[r2SCAN on HSE06 geometries] m-HfO2, complex of a Sn-on-Hf substitution and an Y-on-Hf substitution (SnHf–YHf), charge +1, spin 1, about C1 symmetry, nucleus: O with 3 Hf at 2.15 to 2.20 Å and 1 O at 2.25 Å, 4.55 Å from the atom with the most spin (remark: in a test radical the isotropic part was over 25% off the all-electron value): ¹⁷O isotropic hyperfine coupling constant = -41.8 MHz, ¹⁷O anisotropic HFCC A_aniso (A∥ = A_iso + 2A_aniso) = -44.0 MHz
[PBEsol on HSE06 geometries] monoclinic ZrO2, complex of a Ge-on-Zr substitution and the O vacancy (GeZr–VO), charge -1, spin 1/2, on the O site with 3 Zr at a mean 2.09 Å, about C1 symmetry, nucleus: O with 3 Zr at 2.07 to 2.16 Å, 2.93 Å from the atom with the most spin: ¹⁷O isotropic hyperfine coupling constant = -12.8 MHz, ¹⁷O anisotropic HFCC A_aniso (A∥ = A_iso + 2A_aniso) = -1.94 MHz, ¹⁷O NQCC = 0.68 MHz, N↑ − N↓ in the atom's Voronoi cell = 0.024 electrons
[DD-PBE0 on HSE06 geometries] alpha-Al2O3 in R-3c, complex of a C-on-O substitution and a Ca-on-Al substitution (CO–CaAl), charge -1, spin 1, about C1 symmetry, nucleus: O with 4 Al at 1.85 to 2.01 Å, 2.63 Å from the atom with the most spin: ¹⁷O isotropic hyperfine coupling constant = -12.7 MHz, ¹⁷O anisotropic HFCC A_aniso (A∥ = A_iso + 2A_aniso) = -3.95 MHz, ¹⁷O NQCC = 2.71 MHz, N↑ − N↓ in the atom's Voronoi cell = 0.047 electrons